{"formula": "Ca2O4Ti", "sg": "Fddd", "case": "(010)-oriented surface, 2 O termination above Ca", "xc": "r2SCAN", "height of occupied surface states above the valence-band maximum (VBM) [eV]": 0.63, "mean in-plane tensile surface stress [N/m]": -0.3}
{"formula": "Cd4TeSe3", "sg": "P-43m", "case": "(210) surface, ending in half a plane of Se over Cd", "xc": "r²SCAN+rVV10", "height of occupied surface states above the valence-band maximum (VBM) [eV]": 0.83, "mean in-plane tensile surface stress [N/m]": 0.2}
{"formula": "Gd4Hf3O12", "sg": "P-1", "case": "(1-20)-oriented surface, O termination above O, O and O", "xc": "r2SCAN", "height of occupied surface states above the valence-band maximum (VBM) [eV]": 0.35, "empty surface state depth below E_C [eV]": 0.41, "mean in-plane tensile surface stress [N/m]": 2.7}
{"formula": "C6H5Br3Se", "sg": "C2/c", "case": "(110)-oriented surface, H termination above H2Br2", "xc": "r²SCAN+rVV10", "height of occupied surface states above the valence-band maximum (VBM) [eV]": 0.13, "mean in-plane tensile surface stress [N/m]": -0.1}
{"formula": "O4RuY", "sg": "P21/c", "case": "(10-1)-oriented surface, 2 O termination above O", "xc": "r2SCAN", "height of occupied surface states above the valence-band maximum (VBM) [eV]": 0.47, "mean in-plane tensile surface stress [N/m]": 0.2}
{"formula": "Mg3HgTe4", "sg": "P-43m", "case": "(100) surface, ending in half a plane of Mg over 2 Te", "xc": "r²SCAN+rVV10", "height of occupied surface states above the valence-band maximum (VBM) [eV]": 0.51, "mean in-plane tensile surface stress [N/m]": -0.1}
{"formula": "HfO4Ti", "sg": "I-4m2", "case": "(100)-oriented surface, HfO4Ti termination above HfO4Ti", "xc": "r2SCAN", "height of occupied surface states above the valence-band maximum (VBM) [eV]": 0.19, "mean in-plane tensile surface stress [N/m]": 2.0}
{"formula": "cubic perovskite AgNbO3", "case": "(210)-oriented surface, a half layer of AgO termination above NbO2", "xc": "r2SCAN", "height of occupied surface states above the valence-band maximum (VBM) [eV]": 0.35, "mean in-plane tensile surface stress [N/m]": -0.1}
{"formula": "AsO8Sc2V", "sg": "I-4m2", "case": "(100)-oriented surface, 2 O termination above Sc2VO4As", "xc": "r2SCAN", "height of occupied surface states above the valence-band maximum (VBM) [eV]": 0.38, "mean in-plane tensile surface stress [N/m]": 2.0}
{"formula": "C2La2N4O", "sg": "C2/c", "case": "(100)-oriented surface, N termination above C", "xc": "r2SCAN", "height of occupied surface states above the valence-band maximum (VBM) [eV]": 0.23, "mean in-plane tensile surface stress [N/m]": 1.0}
{"formula": "AgCoS2", "sg": "R-3m", "case": "(10-14)-oriented surface, S termination above AgCo", "xc": "r2SCAN", "height of occupied surface states above the valence-band maximum (VBM) [eV]": 0.53, "mean in-plane tensile surface stress [N/m]": 0.2}
{"formula": "C10H8CoN8O2", "sg": "P-1", "case": "(100)-oriented surface, a half layer of O2H2 termination above a half layer of H, CNH2 (out of C2N2H2), a half layer of C, H, CN (out of C2N2H2), a half layer of H, H, a half layer of O2H2 and N", "xc": "r²SCAN+rVV10", "height of occupied surface states above the valence-band maximum (VBM) [eV]": 0.18, "mean in-plane tensile surface stress [N/m]": -0.1}